{"compound": "FrRb₂SiF₇", "space_group": "P4/mbm", "method": "r2SCAN", "conduction-band effective mass parallel to the ab plane [mₑ]": 0.46, "effective mass of electrons along the crystallographic c axis [mₑ]": 0.45}
{"compound": "LaCmCl₆", "space_group": "P-6", "method": "r2SCAN+rVV10", "nearest-neighbour distance d(Cm–Cl) [Å]": 2.89, "distance between the nearest lanthanum and chlorine atoms [Å]": 2.93}
{"compound": "La-Cu compound La₃Cu₁₁", "space_group": "Immm", "method": "r2SCAN", "cell volume per atom [Å³/atom]": 17}
{"compound": "cesium cobalt bromide (Cs₆Co₃Br₁₄)", "space_group": "P1", "method": "r2SCAN+U+rVV10", "average Bader volume per Cs atom [Å3]": 38.8, "average Bader volume per Co atom [Å3]": 12.8, "average Bader volume per Br atom [Å3]": 40.3}
{"compound": "phosphammite ((NH₄)₂HPO₄)", "method": "r2SCAN+rVV10", "b-axis hole effective mass [mₑ]": 21, "hole eff. mass (8° from [10−1]) [mₑ]": 22, "hole eff. mass (10° from [101]) [mₑ]": 36}
{"compound": "Li₃Zn₂SbO₆", "space_group": "C2/m", "method": "r2SCAN", "b-axis hole effective mass [mₑ]": 2.0, "hole eff. mass (8° from [101]) [mₑ]": 2.4, "hole eff. mass (7° from [10−1]) [mₑ]": 4.1}
{"compound": "C₂₆H₁₆N₄O₄", "space_group": "P-1", "method": "r2SCAN+rVV10", "electron density-of-states effective mass [mₑ]": 5.7, "conduction-band effective DOS at room temperature [cm⁻³]": 3.4e+20, "energy difference between the first and second conduction bands [eV]": 1.82, "effective hole mass [mₑ]": 6.1, "hole DOS effective mass [mₑ]": 4.6, "hole effective density of states (Nv) at room temperature [cm⁻³]": 2.5e+20}
{"compound": "Sc4Pt2Cu3", "space_group": "P-3m1", "method": "r2SCAN", "cell volume per atom [Å³/atom]": 17}
{"compound": "Zn2InGa2", "space_group": "P4/mbm", "method": "r2SCAN", "interband part of Im ε(ω) at a photon energy of 0.5 eV": 273, "interband part of Im ε(ω) at a photon energy of 0.75 eV": 108, "interband part of Im ε(ω) at a photon energy of 1 eV": 53, "interband part of Im ε(ω) at a photon energy of 1.25 eV": 35, "interband part of Im ε(ω) at a photon energy of 1.5 eV": 22, "interband part of Im ε(ω) at a photon energy of 2 eV": 11}
{"compound": "Mn-Fe-Co compound MnFe₁₄Co", "space_group": "Cmmm", "method": "r2SCAN", "N(EF) [per eV per atom]": 0.60}
{"compound": "Th6Mg23", "space_group": "Fm-3m", "method": "r2SCAN", "closest Mg–Mg contact distance [Å]": 2.92, "distance between the nearest thorium and magnesium atoms [Å]": 3.46}
{"compound": "Hf-Cu-Zn compound HfCu₂Zn", "space_group": "Fm-3m", "method": "r2SCAN", "interband part of Im ε(ω) at a photon energy of 3 eV": 9.3, "interband part of Im ε(ω) at a photon energy of 5 eV": 11}